First-principles data

| crystal | space group | system | theory | remark | result |
|---|---|---|---|---|---|
| CuInSn | F-43m | - | GGA-PBEsol | - | density of states within about 0.4 eV of the Fermi energy 0.350 states/eV per atom |
| Mo3Ru | Pm-3n | neutral Mo-on-Ru antisite, 32-atom cell, Ru-rich | GGA-PBEsol | - | formation energy 0.02 eV |
| Nb<sub>4</sub>VC<sub>5</sub> | C2/m | (110)-oriented surface, 11.8 Å thin film | r²SCAN | - | density of states within about 0.2 eV of the Fermi energy 0.335 states/eV per atom |
| Hf<sub>3</sub>C<sub>2</sub>Si | P6<sub>3</sub>/mmc | - | HSE12s | - | bulk elastic modulus 193 GPa |
| Hf<sub>5</sub>Fe<sub>4</sub>Cu | P4/mmm | (101)-oriented surface, 9.1 Å thin film | MACE-MPA-0 (machine-learned potential) | - | E<sub>surf</sub> 2.34 J/m^2 |
| D022 vanadium trialuminide | - | Be substituting for Al (site 2 of 2), substitution level 1/27 | HSE06 | - | density of states within about 0.4 eV of the Fermi energy 0.241 states/eV per atom |
| Hf4CoBi2 | I4/mcm | - | r²SCAN | - | calculated band gap 0.00 eV |
| Sr2CaCu3O6 | C2/m | - | r²SCAN | - | density of states within about 0.4 eV of the Fermi energy 0.182 states/eV per atom; shear modulus (VRH average) 72.91 GPa; VRH-averaged elastic modulus E 183.6 GPa; energy of mixing ΔE<sub>mix</sub> (reference states: SrCuO<sub>2</sub> and CaCuO<sub>2</sub>, both in space group P4/mmm) 9.118 meV atom⁻¹; ν<sub>H</sub> 0.259; speed of sound (longitudinal, polycrystalline) 6.391 km s⁻¹ |
| Mg<sub>3</sub>Y<sub>3</sub>IrZn<sub>2</sub> | P31m | neutral C interstitial, 27-site supercell | GGA-PBEsol | - | density of states within about 0.4 eV of the Fermi energy 0.812 states/eV per atom |
| IrCuB | Fdd2 | neutral Cu vacancy, 24-site supercell | GGA-PBEsol | - | density of states within about 0.4 eV of the Fermi energy 0.248 states/eV per atom |
| TaFeSi | Pnma | Ti substituting for Ta, 1 in 8 | HSE06 | - | density of states within about 0.4 eV of the Fermi energy 0.381 states/eV per atom |
| MnPt7Si2 | I4/mmm | - | LDA | not the ground state; doubtful: it includes the strain energy of another functional's geometry | formation energy from the elements -0.48 eV/atom |